DFT results

compound  system  functional  remark  result
a-Al2O3 (7.2 OH/nm²)  MoO2Cl2 adsorbed on a full inhibitor layer of butylamine (bound by BuNH2 + OH* → C4H10N* + H2O; 3.6 per nm²), less one molecule per cell,, 1.11 nm² cell  transition-state theory on HSE06-D3(BJ)//r²SCAN+rVV10  not checked against measurements; one patch of a glass that a learned potential made; the slab has a lower form; with estimated vibrations  Arrhenius activation energy for molecular desorption (400 °C) 1.33 eV; common logarithm of k_des in s⁻¹ for the molecularly adsorbed species leaving intact at 250 °C 5.1; common logarithm of k_des in s⁻¹ for the molecularly adsorbed species leaving intact at 400 °C 8.0; common logarithm of k_des in s⁻¹ for the molecularly adsorbed species leaving intact at 550 °C 9.8
bare ruthenium(0001)  tetrakis(ethylmethylamido)hafnium adsorbed, 1.01 nm² cell  transition-state theory on r²SCAN+rVV10  crowded by its periodic images  Arrhenius activation energy for molecular desorption (250 °C) 3.87 eV; log10 of the frequency factor for molecular desorption in s⁻¹ at 250 °C 23.8; common logarithm of k_des in s⁻¹ for the molecularly adsorbed species leaving intact at 150 °C -22.4; common logarithm of k_des in s⁻¹ for the molecularly adsorbed species leaving intact at 250 °C -13.5; common logarithm of k_des in s⁻¹ for the molecularly adsorbed species leaving intact at 350 °C -7.6; common logarithm of k_des in s⁻¹ for the molecularly adsorbed species leaving intact at 450 °C -3.3
amorphous SiO2 with 4.1 OH per nm²  bis(ethylcyclopentadienyl)ruthenium adsorbed on a full inhibitor layer of CF3COOH (bound by CF3COOH + OH* → C2O2F3* + H2O; 3.4 per nm²), 1.45 nm² cell  transition-state theory on optB88-vdW//r²SCAN+rVV10  not checked against measurements; crowded by its periodic images; one patch of a glass that a learned potential made; the slab has a lower form; with estimated vibrations  Arrhenius activation energy for molecular desorption (250 °C) 0.87 eV; common logarithm of k_des in s⁻¹ for the molecularly adsorbed species leaving intact at 150 °C 7.9; common logarithm of k_des in s⁻¹ for the molecularly adsorbed species leaving intact at 250 °C 9.9; common logarithm of k_des in s⁻¹ for the molecularly adsorbed species leaving intact at 350 °C 11.2
bare molybdenum(110)  MoCl5 adsorbed on a full inhibitor layer of diethyl sulfide (bound by Et2S → C2H5S* + C2H5*; 2.6 per nm²), less one molecule per cell,, 1.54 nm² cell  transition-state theory on rev-vdW-DF2//r²SCAN+rVV10  not checked against measurements; the reference layer relaxed to a lower form; with estimated vibrations  Arrhenius activation energy for molecular desorption (400 °C) 5.94 eV; common logarithm of k_des in s⁻¹ for the molecularly adsorbed species leaving intact at 250 °C -39.2; common logarithm of k_des in s⁻¹ for the molecularly adsorbed species leaving intact at 400 °C -26.4; common logarithm of k_des in s⁻¹ for the molecularly adsorbed species leaving intact at 550 °C -18.3
a-HfO2 (6.7 OH/nm²)  bis(cyclopentadienyl)dimethylhafnium adsorbed on a full inhibitor layer of aniline (bound by aniline + OH* → C6H6N* + H2O; 4.2 per nm²), 1.19 nm² cell  transition-state theory on HSE06-D3(BJ)//r²SCAN+rVV10  not checked against measurements; one patch of a glass that a learned potential made; with estimated vibrations  Arrhenius activation energy for molecular desorption (250 °C) 0.61 eV; common logarithm of k_des in s⁻¹ for the molecularly adsorbed species leaving intact at 150 °C 10.6; common logarithm of k_des in s⁻¹ for the molecularly adsorbed species leaving intact at 250 °C 12.0; common logarithm of k_des in s⁻¹ for the molecularly adsorbed species leaving intact at 350 °C 12.9
bare TiN(100)  RuO4 adsorbed on a full inhibitor layer of butanethiol (bound by BuSH → C4H9S* + ½ H2; 5.6 per nm²), 1.78 nm² cell  transition-state theory on r²SCAN+rVV10  not checked against measurements; the reference layer relaxed to a lower form; with estimated vibrations  Arrhenius activation energy for molecular desorption (250 °C) 0.49 eV; log10 of the frequency factor for molecular desorption in s⁻¹ at 250 °C 15.4; common logarithm of k_des in s⁻¹ for the molecularly adsorbed species leaving intact at 150 °C 9.5; common logarithm of k_des in s⁻¹ for the molecularly adsorbed species leaving intact at 250 °C 10.7; common logarithm of k_des in s⁻¹ for the molecularly adsorbed species leaving intact at 350 °C 11.4
OH/NH-covered β-Si3N4(0001), with 6.0 OH nm⁻² and 6.0 NH nm⁻²  dicarbonyl(cyclopentadienyl)(ethyl)ruthenium adsorbed, 1.50 nm² cell  transition-state theory on ωB97M-V//r²SCAN+rVV10  not checked against measurements; the slab has a lower form  Arrhenius activation energy for molecular desorption (250 °C) 0.64 eV; common logarithm of k_des in s⁻¹ for the molecularly adsorbed species leaving intact at 150 °C 9.9; common logarithm of k_des in s⁻¹ for the molecularly adsorbed species leaving intact at 250 °C 11.4; common logarithm of k_des in s⁻¹ for the molecularly adsorbed species leaving intact at 350 °C 12.4; common logarithm of k_des in s⁻¹ for the molecularly adsorbed species leaving intact at 450 °C 13.1
bare tungsten(110)  AlCl3 adsorbed on a full inhibitor layer of butanethiol (bound by BuSH → C4H9* + S* + ½ H2; 2.7 per nm²), less one molecule per cell,, 1.48 nm² cell  transition-state theory on r²SCAN+rVV10  not checked against measurements; with estimated vibrations  Arrhenius activation energy for molecular desorption (250 °C) 2.44 eV; log10 of the frequency factor for molecular desorption in s⁻¹ at 250 °C 16.7; common logarithm of k_des in s⁻¹ for the molecularly adsorbed species leaving intact at 150 °C -12.4; common logarithm of k_des in s⁻¹ for the molecularly adsorbed species leaving intact at 250 °C -6.8; common logarithm of k_des in s⁻¹ for the molecularly adsorbed species leaving intact at 350 °C -3.0
bare copper(111)  bis(ethylcyclopentadienyl)ruthenium adsorbed on a full inhibitor layer of hexafluoroacetylacetone (enol) (bound by Hhfac → C5HO2F6* + ½ H2; 2.7 per nm²), less one molecule per cell,, 1.48 nm² cell  transition-state theory on rev-vdW-DF2//r²SCAN+rVV10  not checked against measurements; the inhibitors move aside, over an unknown barrier; with estimated vibrations  Arrhenius activation energy for molecular desorption (250 °C) 0.98 eV; common logarithm of k_des in s⁻¹ for the molecularly adsorbed species leaving intact at 150 °C 6.5; common logarithm of k_des in s⁻¹ for the molecularly adsorbed species leaving intact at 250 °C 8.8; common logarithm of k_des in s⁻¹ for the molecularly adsorbed species leaving intact at 350 °C 10.3
a-Ta2O5 (4.7 OH/nm²)  tris(acetylacetonato)ruthenium adsorbed, 1.27 nm² cell  transition-state theory on rev-vdW-DF2//r²SCAN+rVV10  not checked against measurements; crowded by its periodic images; one patch of a glass that a learned potential made; the slab has a lower form  Arrhenius activation energy for molecular desorption (250 °C) 1.58 eV; common logarithm of k_des in s⁻¹ for the molecularly adsorbed species leaving intact at 150 °C 2.9; common logarithm of k_des in s⁻¹ for the molecularly adsorbed species leaving intact at 250 °C 6.5; common logarithm of k_des in s⁻¹ for the molecularly adsorbed species leaving intact at 350 °C 8.9; common logarithm of k_des in s⁻¹ for the molecularly adsorbed species leaving intact at 450 °C 10.6
hydroxylated monoclinic ZrO2(-111) with 4.5 bridging OH nm⁻²  tricarbonyl(trimethylenemethane)ruthenium adsorbed, 1.33 nm² cell  transition-state theory on HSE06-D3(BJ)//r²SCAN+rVV10  not checked against measurements  Arrhenius activation energy for molecular desorption (250 °C) 0.77 eV; common logarithm of k_des in s⁻¹ for the molecularly adsorbed species leaving intact at 150 °C 8.2; common logarithm of k_des in s⁻¹ for the molecularly adsorbed species leaving intact at 250 °C 10.0; common logarithm of k_des in s⁻¹ for the molecularly adsorbed species leaving intact at 350 °C 11.2; common logarithm of k_des in s⁻¹ for the molecularly adsorbed species leaving intact at 450 °C 12.0